Simulation summary

DFT-LDA predicts that tetragonal MgMnSe2 in P4/mmm (remark: not the ground state) has a theoretical Eg of 0.00 eV.
rVV10 predicts that C4H24Cl2N8NiO8Se4 in P-1 has a magnetic moment per atom of 0.04 μ_B/atom.
GGA-PBEsol predicts that Ni7GaAs2 in I4/mmm (+2% biaxial strain in the (001) plane) has a theoretical Eg of 0.00 eV.
DFT-LDA gives V2TiSe4Te2 in P-6m2 a theoretical Eg of 0.00 eV.
r2SCAN meta-GGA gives monoclinic Au5Ni4 in C2/m (remark: doubtful) a magnetic moment per atom of 0.21 μ_B/atom.
WC gives rhombohedral TbTlS2 in R-3m a magnetic moment per atom of 1.50 μ_B/atom.
GGA-PBEsol predicts that K2CrSe2 in Ibam (remark: not the ground state) has an E_form of -0.74 eV per atom.
HSE06 hybrid DFT predicts that tetragonal WPd6Ga in P4/mmm (remark: doubtful: it includes the strain energy of another functional's geometry) has an E_form of -0.34 eV per atom.
r2SCAN meta-GGA gives orthorhombic ordered LiGa1.5Al0.5In in Immm a DOS within ~0.2 eV of EF of 0.349 states/eV per atom.
SevenNet-0 (machine-learned potential) predicts that SrAu2GeS2Se2 in P21212 (P21212 order with 46% unlike pairs) (remark: doubtful: it relaxed to a cell whose proportions differ from the given one's by over 8%) has an E_form of -0.71 eV per atom.
r2SCAN meta-GGA gives orthorhombic SnGeCSi5 in P222 (-3% [001] uniaxial strain) a DOS within ~0.2 eV of EF of 0.096 states/eV per atom, an E_strained − E_unstrained of 6.722 meV per atom and a longitudinal stress in uniaxial tension (+) or compression (−) of -3.646 GPa.
GGA-PBEsol predicts that tetragonal NbTi6Mo in P4/mmm (in the NbW6Mo lattice) has a DOS within ~0.2 eV of EF of 1.935 states/eV per atom.
rev-vdW-DF2 gives CaLaY2Te4 in P2/m (-0.8% uniaxial strain along [001]) a DOS within ~0.2 eV of EF of 0.516 states/eV per atom, an E_strained − E_unstrained of 0.266 meV per atom and a longitudinal stress in uniaxial tension (+) or compression (−) of -0.299 GPa.
DFT-LDA gives monoclinic La3B2C2O2 in C2/m a DOS within ~0.2 eV of EF of 0.281 states/eV per atom.
PET-OMat-S (machine-learned potential) predicts that tetragonal Ti2Ir2Co2MgGa in P-4m2 has a c44 of 99.33 GPa, a Poisson's ratio from the Hill-averaged bulk and shear moduli of 0.335, an aggregate compressional wave velocity VP of 5.096 km/s, an aggregate shear-wave velocity VS of 2.538 km/s and a Debye temperature from elastic constants of 353.0 K.
PET-OMat-S (machine-learned potential) predicts that tetragonal TiFe2CoNi in P4mm has a c44 of 82.47 GPa and a Poisson's ratio from the Hill-averaged bulk and shear moduli of 0.360.
HSE06 hybrid DFT gives triclinic ordered AgGaS0.5Se1.5 in P1 (P1-ordered, unlike-pair fraction 58%) a theoretical Eg of 0.46 eV.
r2SCAN meta-GGA predicts that orthorhombic Fe2Ir5Si in Pbam (remark: not the ground state) has a magnetic moment per atom of 1.13 μ_B/atom.
r2SCAN meta-GGA predicts that rhombohedral SbBSe in R-3m has a theoretical Eg of 0.00 eV.
PBEsol+DMFT gives FeRhNi4 in Amm2 a theoretical Eg of 0.00 eV.
TM gives monoclinic pentavanadium octasulfide in C2/m (+1.5% (100) biaxial strain) a theoretical Eg of 0.00 eV.
GGA-PBEsol predicts that MoNi5Al4 in P4/mmm has an atomic volume of 11.9 Å³ per atom.
r2SCAN meta-GGA gives InZnVF6 in P312 (spins alternating (10-10) planes) a highest spin moment of any atom of 1.904 Bohr magnetons and a ΔE with respect to the FM-initialized state of 8.38 meV per V atom.
HSE06 hybrid DFT gives tetragonal barium zirconium selenide in I4/mcm a theoretical Eg of 1.37 eV.
SevenNet-0 (machine-learned potential) gives cubic FeRu2Ga in Fm-3m (under 6 GPa) an atomic volume of 13.1 Å³ per atom.
r2SCAN meta-GGA gives orthorhombic TiTaMo4 in Cmmm an atomic volume of 16.1 Å³ per atom.
HSE06 hybrid DFT gives monoclinic Mn3Cu5 in P2/m a DOS within ~0.4 eV of EF of 0.291 states/eV per atom and a highest spin moment of any atom of 4.140 Bohr magnetons.
rev-vdW-DF2 predicts that rhombohedral SrMoF6 in R-3m has a magnetic moment per atom of 0.25 μ_B/atom.
r2SCAN+rVV10 gives monoclinic ScSb3Se4Te2 in Cm a directional harmonic mean hole mass ⟨1/mh*⟩⁻¹ of 0.622 m_e.
HSE06 hybrid DFT predicts that Ti6Al2PN in C2/m has an atomic volume of 15.0 Å³ per atom.
mBEEF predicts that tetragonal LaFe2Zn2C in P4/mmm has an E_form of -0.11 eV per atom.
r2SCAN meta-GGA predicts that trigonal Al3CoNi in P3m1 (in the Al3NiPt lattice) has a bulk elastic modulus of 96 GPa.